DFT results

At the DFT-PBEsol level, Ge3LaV(21-30) surface (space group P63/mmc, #194) shows an E_surf of 1.29 J m-2. At the DFT (r2SCAN) level, AsBiCa2O6 (space group Cmc21, #36) shows a density of 5.20 g/cm^3, a decomposition energy (negative if stable) of -28 meV atom⁻¹ and an E_coh of 4.94 eV/atom. According to G0W0@r²SCAN, Bi12O20Sn (space group I23, #197) (start: r²SCAN) has a min. Eg^dir (G0W0, r2SCAN start) of 4.15 eV and an energy difference between the lowest direct and fundamental quasiparticle gaps (G₀W₀, r²SCAN starting point) of 0.41 eV. At the rev-vdW-DF2 level, Br2GdI (space group C2/m, #12) shows a formation energy of -1.74 eV/atom.